Computed values

| Crystal | System | Functional | Remark | Result |
|---|---|---|---|---|
| amorphous Ge24Sb15Se42Te19 | - | r²SCAN | a learned potential made the glass | ε<sub>s</sub> 19.229 |
| amorphous 40.4ZnO·31.9GeO<sub>2</sub>·21.3WO<sub>3</sub>·6.4Ga<sub>2</sub>O<sub>3</sub> | - | r2SCAN+rVV10 | a learned potential made the glass | mass density 5.36 g/cc |
| amorphous Al<sub>0.62</sub>Si<sub>0.21</sub>B<sub>0.17</sub>O<sub>0.689</sub>N<sub>0.611</sub> | - | r2SCAN+rVV10 | a learned potential made the glass | specific heat capacity in the harmonic approximation at 100 K 0.207 J/(g K); specific heat capacity in the harmonic approximation at 150 K 0.376 J/(g K); specific heat capacity in the harmonic approximation at 200 K 0.530 J/(g K); specific heat capacity in the harmonic approximation at 250 K 0.661 J/(g K); specific heat capacity in the harmonic approximation at 300 K 0.770 J/(g K); specific heat capacity in the harmonic approximation at 400 K 0.927 J/(g K) |
| amorphous InGaZnO₄ | Pt interstitial | HSE | this method missed its lab check; a learned potential made the glass; only 2 of 6 sites gave a value | σ[ε<sub>vert</sub>(+1→0) − E<sub>VBM</sub>] over sites 0.28 eV; σ[ε<sub>vert</sub>(-1→0) − E<sub>VBM</sub>] over sites 0.10 eV |
| amorphous 63.3SnO<sub>2</sub>·11.1In<sub>2</sub>O<sub>3</sub>·15.6SiO<sub>2</sub>·10ZnO | - | r2SCAN+rVV10 | a learned potential made the glass; this method failed its lab check; its conductivities tend to be low | k<sub>AF</sub> (T = 600 K) 0.821 W m⁻¹ K⁻¹ |
| amorphous As<sub>20</sub>Sb<sub>11</sub>Te<sub>69</sub> | - | r2SCAN+rVV10 | a learned potential made the glass; its conductivities tend to be high | minimum thermal conductivity κ<sub>min</sub> at 300 K from the Cahill model 0.24 W m⁻¹ K⁻¹; high-T Cahill-Watson-Pohl minimum thermal conductivity 0.24 W m⁻¹ K⁻¹; longitudinal wave velocity 2.20 km s⁻¹; transverse elastic wave velocity 1.17 km s⁻¹ |
| amorphous 56.5Al<sub>2</sub>O<sub>3</sub>·15.7P<sub>2</sub>O<sub>5</sub>·13B<sub>2</sub>O<sub>3</sub>·14.8SiO<sub>2</sub> | - | r2SCAN+rVV10 | a learned potential made the glass | mass density 2.87 g/cc |
| amorphous Sb30Se41S29 | - | r2SCAN+rVV10 | a learned potential made the glass; this method failed its lab check; its conductivities tend to be low | k<sub>AF</sub> (T = 600 K) 0.159 W m⁻¹ K⁻¹ |
| amorphous Al<sub>0.42</sub>Y<sub>0.32</sub>Hf<sub>0.26</sub>O<sub>0.902</sub>N<sub>0.486</sub> | - | r2SCAN+rVV10 | a learned potential made the glass | mass density 5.76 g/cc |
| amorphous Ta71N29 | - | r²SCAN | a learned potential made the glass; some cells are partly ordered; not converged | Seebeck coefficient at 300 K -3.5 uV/K |
| amorphous 27.4Al<sub>2</sub>O<sub>3</sub>·45.9TiO<sub>2</sub>·26.8HfO<sub>2</sub> | - | r2SCAN+rVV10 | a learned potential made the glass; this method failed its lab check; its conductivities tend to be low | k<sub>AF</sub> (T = 600 K) 1.36 W m⁻¹ K⁻¹ |
| amorphous Sn77Ga12In11 oxide | - | r2SCAN+rVV10 | a learned potential made the glass | mass density 6.474 g/cc; Young's modulus E 131.438 GPa; average coordination number of the cations 5.752; average nearest-neighbor bond length 2.062 angstrom; formation energy -1.767 eV per atom |
| amorphous (SiO<sub>2</sub>)<sub>0.887</sub>(SrO)<sub>0.082</sub>(Al<sub>2</sub>O<sub>3</sub>)<sub>0.031</sub> | - | r2SCAN+rVV10 | a learned potential made the glass; the cells have voids; this method failed its lab check; its conductivities tend to be low | κ<sub>AF</sub>(300 K) 0.906 W m⁻¹ K⁻¹; thermal diffusivity α at 300 K 0.513 mm²/s |
| amorphous AlO<sub>0.6</sub>N<sub>0.6</sub> | - | r2SCAN+rVV10 | a learned potential made the glass; this method failed its lab check; its conductivities tend to be low | κ<sub>AF</sub>(300 K) 1.60 W m⁻¹ K⁻¹; thermal diffusivity α at 300 K 0.672 mm²/s |
| amorphous 67.5SnO<sub>2</sub>·32.5Ga<sub>2</sub>O<sub>3</sub> | - | r2SCAN+rVV10 | a learned potential made the glass; this method failed its lab check; its conductivities tend to be low | k<sub>AF</sub> (T = 600 K) 0.984 W m⁻¹ K⁻¹ |
| amorphous (HfO<sub>2</sub>)<sub>0.87</sub>(Al<sub>2</sub>O<sub>3</sub>)<sub>0.13</sub> | - | r2SCAN+rVV10 | a learned potential made the glass; this method failed its lab check; its conductivities tend to be low | k<sub>AF</sub> (T = 100 K) 0.387 W m⁻¹ K⁻¹; k<sub>AF</sub> (T = 150 K) 0.548 W m⁻¹ K⁻¹; k<sub>AF</sub> (T = 200 K) 0.677 W m⁻¹ K⁻¹; k<sub>AF</sub> (T = 250 K) 0.774 W m⁻¹ K⁻¹; k<sub>AF</sub> (T = 400 K) 0.936 W m⁻¹ K⁻¹; k<sub>AF</sub> (T = 500 K) 0.988 W m⁻¹ K⁻¹ |